Formula	System	Theory	Shortest O-Mo distance (adsorbate O, surface Mo) [angstrom]	Shortest C-Mo distance (adsorbate C, surface Mo) [angstrom]	Longest intra-adsorbate O-C bond length [angstrom]
CO2 on CO-precovered Mo(110) (7.1 CO/nm²)	1.12 nm² surface supercell	rev-vdW-DF2	2.13	2.12	1.36